## CaMg<sub>3</sub>B<sub>16</sub> [Pm]
vdW-DF2 results
conduction-band effective mass: 0.63 m_0

## Rb<sub>2</sub>CdCl<sub>2</sub>Br<sub>2</sub> (001) surface [I4/mmm], 8.4 Å film
BEEF-vdW results
E<sub>vac</sub> − E<sub>CBM</sub>: 3.15 eV

## Zr<sub>2</sub>Pt<sub>2</sub>GaBi [I-42d]
PET-OMat-S (machine-learned potential) results
formation energy: -0.86 eV per atom

## Cs<sub>2</sub>PdCuCl<sub>6</sub> [I4/mmm], neutral missing Cl atom (next to 1 Cu and 1 Pd), 30-atom cell, from the pure elements
optPBE-vdW results
remark: doubtful: it includes the strain energy of another functional's geometry
E<sub>f</sub>: 1.56 eV

## WSSe [Pnma], two-dimensional (2D) nanosheet, 2 layers
rVV10 results
direction-averaged hole mass m<sub>h</sub> (harmonic mean): 1.082 m_0

## ordered AgTe<sub>0.5</sub>SSe<sub>0.5</sub> (010) surface [Cmc2<sub>1</sub>], 4.2 Å film
DFT (PBEsol) results
surface energy γ: 0.14 J m⁻²

## BaAgVTe<sub>3</sub> (100) surface [P2<sub>1</sub>/m], 7.8 Å film
DFT (PBEsol) results
work function: 4.11 eV

## MgNbGa2 [P4/mmm], Al substituting for Mg, 1 in 8
r²SCAN+rVV10 results
density of states N(E) averaged over approximately E<sub>F</sub> ± 0.4 eV: 0.482 states/eV per atom

## Ta<sub>3</sub>CSe<sub>3</sub>, neutral missing C atom in a sheet, 28-atom cell, from the pure elements
DFT (PBEsol) results
E<sub>f</sub>: 2.46 eV

## LiNbTe<sub>2</sub> [P6<sub>3</sub>/mmc], vanadium replacing Nb, 1 in 8
HSE06 hybrid DFT results
remark: doubtful: it includes the strain energy of another functional's geometry
energy of substitution: 0.90 eV

## Ba<sub>4</sub>Ga<sub>3</sub>Ge [Pmm2], neutral missing Ba atom (next to 8 Ba, 3 Ga and 4 Ge), 32-atom cell
DFT (PBEsol) results
density of states N(E) averaged over approximately E<sub>F</sub> ± 0.4 eV: 0.886 states/eV per atom

## ScSb<sub>3</sub>Se<sub>4</sub>Te<sub>2</sub> [Pm]
r²SCAN+D3(BJ) results
calculated min. direct gap: 0.857 eV